wurtzite GaN (space group P63mc), S on N's site next to interstitial H, charge 0, atom: S with 4 Ga at 2.24 to 2.35 Å, part of the defect by PBEsol ΔSCF on r2SCAN geometries (remark: such values missed their lab check, which had only other elements) -> S 2p core-level shift with respect to S_N in the +1 charge state -0.55 eV
2H-WS2 (space group P63/mmc), vacancy of S next to interstitial H, 2H polytype, at the measured lattice, charge +1, atom: S with 3 W at 2.39 to 2.41 Å, 4.0 Å from the defect by HSE06 ΔSCF on r2SCAN geometries (remark: such values missed their lab check, which had only other elements) -> EB(S 2p) − EB(S 2p, perfect crystal) 0.55 eV